[PBEsol] CsYBiH (space group P3m1): min. optical phonon freq. at Γ (imag. as negative) = 43.88 cm^-1, relative permittivity εr (electronic contribution, averaged over directions) = 6.089, orientationally averaged refractive index in the long-wavelength limit = 2.468, birefringence (ne − no) = -0.418
[r²SCAN] ZrS2 (space group C2/m): min. optical phonon freq. at Γ (imag. as negative) = 70.91 cm^-1, mean phonon thermal conductivity κph at a temperature of 300 K = 3.399 W/(m·K), Tr(κL)/3 at 300 K with zero isotopic mass variance = 3.420 W/(m·K); vs experiment: ZrS2 (P-3m1): thermal conductivity = 2.22 W/(m K)
[r²SCAN] Sc3GaO (space group Pmmm): average volume per atom = 16.8 Å3/atom
[PBEsol+D3(BJ)] PbMg4TeS2Se2 (space group Cm) (remark: doubtful: it includes the strain energy of another functional's geometry): energy of mixing ΔE_mix (reference states: PbMg4S3Se2 and PbMg4Te3Se2, both in space group C2/m) = 12.47 meV per atom
[LDA] BaSrCa2N8 (space group P2) (remark: doubtful: it includes the strain energy of another functional's geometry): heat of formation = -0.86 eV atom⁻¹
[PBEsol] Ga2AlB2P5 (space group R3m): average volume per atom = 16.6 Å3/atom
[GFN1-xTB (tight binding)] 4H-Ge, (11-20) biaxial strain, ε = +2.4%: min. optical phonon freq. at Γ (imag. as negative) = 42.52 cm^-1
[HSE06] Sr2ZnO3 (space group Imm2): average volume per atom = 15.2 Å3/atom
[PBEsol] RbAgCl2 (space group P4/nmm): electron effective mass = 0.34 m_0
[PBEsol+DMFT] TiN, (111) biaxial strain, ε = -1%: theoretical VBM–CBM gap = 0.00 eV; vs experiment: unstrained TiN (rock-salt (B1), Fm-3m): band gap = 0 eV (a metal, no gap)
[optB88-vdW] BaCaLa2Ir (space group P4/mmm): heat of formation = -0.33 eV atom⁻¹
[HSE06+D3(BJ)] CoRhO4 (space group P2/m): average volume per atom = 10.6 Å3/atom
[MACE-MPA-0 (machine-learned potential)] WSnS2Se2 (space group R3m) (remark: doubtful: it includes the strain energy of another functional's geometry): heat of formation = -0.28 eV atom⁻¹
[PBEsol+D3(BJ)] CsLiHgSe2 (space group I-4m2): average volume per atom = 25.9 Å3/atom
[HSE06] Gd2La2O3N (space group Pm): theoretical VBM–CBM gap = 0.00 eV
[r²SCAN] ordered Cd0.25Zn0.75Te (space group P-4m2): theoretical VBM–CBM gap = 1.54 eV